Computed values

Q: What does r2SCAN with HSE06 band edges give for F at the O position in γ-bismuth triborate (#14) (Wyck. 4e, frac. coords [0.23, 0.58, 0.94])?
A: The unpaired electrons (charge +1) is 0.00, the unpaired electrons (charge 0) is 1 and the unpaired electrons (charge -1) is 0.00.

Q: What does HSE06 give for a Ba₃O₉SrTa₂(011̄1) slab (#164) (a half layer of BaO termination above Ba, from the bulk band edges)?
A: The ionization energy is 4.60 eV.

Q: What does HSE06 give for a (100)-oriented surface of frohbergite (iron ditelluride) (Te termination above Fe, from the bulk band edges)?
A: The electron affinity is 4.16 eV.

Task: estimate the r2SCAN+rVV10 with HSE06 band edges result for As on Ge's site in β-GeS2 (P21/c) (site 4e at 0.34 0.5 0.7).
Answer: zero phonon line (electron capture at charge +1) 1.85 eV, relaxation energy (electron capture at charge +1) 0.83 eV, mean phonon energy (electron capture at charge +1) 36 meV, lower bound on the Huang Rhys factor (electron capture at charge +1) 23.1, classical barrier to nonradiative capture (electron capture at charge +1) 0.31 eV and emission peak if radiative (electron capture at charge +1) 1.02 eV

Task: estimate the HSE06 result for B on S's site in SrB2S4 (P21/c) (site 4e at 0.47 0.2 0.06) (remark: further charges may be stable).
Answer: transition level above valence band (-1/-2) 2.89 eV and transition level below conduction band (-1/-2) 0.94 eV

Task: estimate the r2SCAN with HSE06 band edges result for Pr₂O₂Te (praseodymium oxytelluride) (#139).
Answer: p type limit above valence band -0.24 eV

Q: What does r2SCAN give for Sr on Hf's site next to Ta on Hf's site in HfZrO4 (Pc) (an ordered alloy) (remark: some electrons of Sr_Hf–Ta_Hf(-5) may be the host's own; Sr_Hf–Ta_Hf(-5) may not be converged)?
A: The transition level above valence band (-3/-5) is 4.59 eV.

Task: estimate the r2SCAN result for a (011)-oriented surface of scottyite (BaCu₂O₇Si₂) (O termination above O and Si).
Answer: theoretical gap at face 1.15 eV

Q: What does r2SCAN give for a CdMg₂O₃(101̄0) slab (#164) (O (out of MgO) termination above Mg (out of MgO) and CdO)?
A: The filled surface states above valence top is 1.49 eV and the tensile surface stress averaged over directions is 0.6 N/m.

Task: estimate the r2SCAN result for the (10-10) surface of BaReH9 (P63/mmc) (ending in H over 4 H, Re and 2 H).
Answer: outer atoms move out from slab middle (H) -0.27 Å

Q: What does r2SCAN with HSE06 band edges give for Zr vacancy in Pb3ZrTi2O9 (Cm) (remark: further charges may be stable)?
A: The zero phonon line (electron capture at charge 0) is 2.68 eV, the relaxation energy (electron capture at charge 0) is 0.85 eV, the mean phonon energy (electron capture at charge 0) is 109 meV, the classical barrier to nonradiative capture (electron capture at charge 0) is 0.98 eV, the emission peak if radiative (electron capture at charge 0) is 1.83 eV and the emission width at 300 K (electron capture at charge 0) is 0.73 eV.

Q: What does r2SCAN give for Si at a substitutional site neighboring N at a substitutional site in diamond-cubic germanium (#227)?
A: The transition level above valence band (+1/0) is -0.12 eV and the transition level above valence band (0/-1) is 0.14 eV.

Q: What does r2SCAN+U give for a random alloy of LaV₀.₂₅Sc₀.₇₅O₃ (#62)?
A: The mean sizes of spin moments in atomic spheres (V) is 1.51 μB.

Q: What does r2SCAN+rVV10 give for GeS₂Sn (#11)?
A: The layer thickness between outermost nuclei is 2.78 Å, the layer spacing in the crystal is 5.46 Å and the shortest contact between layers is 3.26 Å.

Q: What does HSE06 give for a (110)-oriented surface of LiInW₂O₈ (lithium indium tungstate) (#15) (O termination above O, from the bulk band edges)?
A: The ionization energy is 9.71 eV.

Q: What does r2SCAN give for a B82-AlZr₂(101̄0) slab (#194) (ZrAl termination above ZrAl)?
A: The work function is 3.86 eV.